LiSrAs in P4/nmm, on the lattice of LiSrP
functional: HSE06
remark: without LO-TO splitting
maximum zone-center phonon frequency (no LO-TO splitting): 424 cm^-1